Computed values

LDA predicts that a neutral Al vacancy defect (Vac_Al) in chromium aluminum carbide MAX phase (#194) (at the Al-rich extreme) has a defect formation energy of 2.22 eV. r2SCAN+U predicts that a neutral Ni vacancy defect (Vac_Ni) in lithium nickel borate (#174) (at the Ni-rich extreme) has a defect formation energy of 4.36 eV. r2SCAN+rVV10 gives a neutral S vacancy in HgCd4S5 (I-4) (S-rich) a defect formation energy of 2.24 eV. r²SCAN gives a neutral Mg vacancy in Li2Mg2Ag5 (P-1) (Mg-rich) a defect formation energy of 1.11 eV. r²SCAN predicts that a neutral N vacancy in AlTi3N4 (Pm-3m) (N-rich) has a defect formation energy of 2.63 eV. r2SCAN+rVV10 predicts that a neutral Te vacancy defect (Vac_Te) in ZnAlSbTe (#160) (at the Te-rich extreme) has a defect formation energy of 3.57 eV. r2SCAN+rVV10 predicts that a neutral Tl vacancy defect (Vac_Tl) in TlEr₃Te₂ (#12) (at the Tl-rich extreme) has a defect formation energy of 2.07 eV. r²SCAN gives a neutral O vacancy defect (Vac_O) in ScMo₂O₆ (#14) (at the O-rich extreme) a defect formation energy of 4.07 eV. r2SCAN+rVV10 predicts that a neutral Te vacancy defect (Vac_Te) in Ag₂HgSnTe₃S (#8) (at the Te-rich extreme) has a defect formation energy of 1.26 eV. r2SCAN+U predicts that a neutral vanadium vacancy defect (Va_V) in NbV₂O₆ (#1) (at the V-rich extreme) has a defect formation energy of 4.76 eV. r²SCAN gives a neutral O vacancy defect (Vac_O) in Sr₂Ta₅O₉ (#123) (at the O-rich extreme) a defect formation energy of 5.90 eV. r²SCAN predicts that a neutral N vacancy in Sc4AlN3 (P63/mmc) (N-rich) has a defect formation energy of 4.66 eV. r2SCAN+rVV10 predicts that a neutral In vacancy defect (Vac_In) in BiInO₂ (#166) (at the In-rich extreme) has a defect formation energy of 3.45 eV. r²SCAN gives a neutral S vacancy defect (Vac_S) in Cu₃Ir₃S₈ (#166) (at the S-rich extreme) a defect formation energy of 1.83 eV. r²SCAN gives a neutral S vacancy defect (Vac_S) in germanium(IV) sulfide (#122) (at the S-rich extreme) a defect formation energy of 1.59 eV. r²SCAN predicts that a neutral Se vacancy in CuAlGeSe4 (I-4) (Se-rich) has a defect formation energy of 2.31 eV. r²SCAN gives a neutral Cu vacancy defect (Vac_Cu) in CuZnS₂ (#122) (at the Cu-rich extreme) a defect formation energy of 2.36 eV. r²SCAN gives a neutral O vacancy defect (Vac_O) in BiCo₂O₆ (#162) (at the O-rich extreme) a defect formation energy of 1.65 eV. r2SCAN+rVV10 predicts that a neutral Cd vacancy defect (Vac_Cd) in K₂CdTe₂ (#72) (at the Cd-rich extreme) has a defect formation energy of 2.44 eV. r2SCAN+rVV10 gives a neutral Te vacancy in InAlTe2 (I4/mcm) (Te-rich) a defect formation energy of 2.69 eV. r2SCAN+rVV10 gives a neutral Cd vacancy in Cd4GeSe6 (Cc) (Cd-rich) a defect formation energy of 3.03 eV. r2SCAN+rVV10 gives a neutral Ag vacancy defect (Vac_Ag) in Ag₃NbTe₄ (#215) (at the Ag-rich extreme) a defect formation energy of 0.82 eV. r2SCAN+rVV10 gives a neutral Te vacancy defect (Vac_Te) in ScSbTe₃ (#160) (at the Te-rich extreme) a defect formation energy of 1.86 eV. HSE06 predicts that a neutral S vacancy defect (Vac_S) in laffittite (AgHgAsS₃) (at the S-rich extreme) has a defect formation energy of 1.20 eV. r2SCAN+rVV10 gives a neutral Te vacancy defect (Vac_Te) in PbDy₄Te₃ (#65) (at the Te-rich extreme) a defect formation energy of 4.26 eV. r²SCAN gives a neutral Ni vacancy in LaNi4Pt (Cmmm) (Ni-rich) a defect formation energy of 0.80 eV. r2SCANh gives a neutral Sn vacancy defect (Vac_Sn) in Tl₂HgSnTe₄ (#121) (at the Sn-rich extreme) a defect formation energy of 2.02 eV. r²SCAN predicts that a neutral O vacancy in YRuO3 (Pnma) (O-rich) has a defect formation energy of 4.53 eV. r²SCAN gives a neutral Ti vacancy defect (Vac_Ti) in Ti₄ON₃ (#221) (at the Ti-rich extreme) a defect formation energy of 1.37 eV. r²SCAN predicts that a neutral Zr vacancy defect (Vac_Zr) in Zr₃SnO₈ (#3) (at the Zr-rich extreme) has a defect formation energy of 16.29 eV. r²SCAN predicts that a neutral Fe vacancy in Ta3MnFe8 (R3m) (Fe-rich) has a defect formation energy of 2.49 eV. r2SCAN+rVV10 predicts that a neutral Ge vacancy in CaGeSe2 (Pm) (Ge-rich) has a defect formation energy of 0.76 eV.